Calculated properties

GGA-PBE gives ordered Sn$_{0.375}$Si$_{0.125}$Ge$_{0.5}$ (Cm, #8) ((001)-plane biaxial strain: +0.5%) a longest distance from Sn to its first shell of neighbours of 2.813 Å and a strain normal to the (001) plane of -0.323 %.